Calculated properties

Formula, Theory, Valence offset (film less substrate) [eV], Conduction offset (film less substrate) [eV]
cubic SrCl2(110)/rhombohedral KBiS2(10-14) interface, r2SCAN+rVV10 with HSE06 band edges, -1.91, 3.05
tetragonal ZrO2(100)/tetragonal SnO(001) interface, r2SCAN+rVV10 with HSE06 band edges, -2.92, 2.53
rhombohedral CdCl2(0001)/rhombohedral TeO3(10-11) interface, r2SCAN+rVV10 with HSE06 band edges, 0.922, 2.64
"hexagonal BeO(0001)B/cubic Li2O(111) interface, coincidence cell 2", r2SCAN+rVV10 with HSE06 band edges, -2.24, 0.687
hexagonal AlN(10-10)/rhombohedral RbLaO2(0001) interface, r2SCAN+rVV10 with HSE06 band edges, -3.60, -2.70
rhombohedral BaNiF6(11-20)/rhombohedral Al2O3(0001) interface, r2SCAN+rVV10 with HSE06 band edges, -2.35, -6.57
cubic RbF(100)/tetragonal Ba2SnO4(001) interface, r2SCAN+rVV10 with HSE06 band edges, -3.01, 0.308
Fm-3m NaCl(100) on Fd-3m CoAl2O4(100), r2SCAN+rVV10 with HSE06 band edges, -1.77, -0.172
trigonal SiO2(10-10)/tetragonal ZnF2(101) interface, r2SCAN+rVV10 with HSE06 band edges, 0.537, 2.25
P42/mnm SnO2(100) on R3m BaTiO3(11-20), r2SCAN+rVV10 with HSE06 band edges, -0.408, -1.22
"cubic RbF(100)/orthorhombic Sb2Se3(100) interface, coincidence cell 2", r2SCAN+rVV10 with HSE06 band edges, -2.09, 4.31
"cubic BaTe(100)/tetragonal SrO2(001) interface, coincidence cell 2", r2SCAN+rVV10 with HSE06 band edges, 1.79, -0.868
F-43m ZnS(110) on Pnma CaSnO3(010), r2SCAN+rVV10 with HSE06 band edges, 1.55, 0.747
trigonal MgCl2(0001)/rhombohedral YOF(0001) interface, r2SCAN+rVV10 with HSE06 band edges, -1.86, -1.51
cubic KCl(100)/cubic BeS(100) interface, r2SCAN+rVV10 with HSE06 band edges, -1.04, 1.47
hexagonal AlN(11-20)/trigonal Rb2PtC2(10-10) interface, r2SCAN+rVV10 with HSE06 band edges, -3.69, 0.466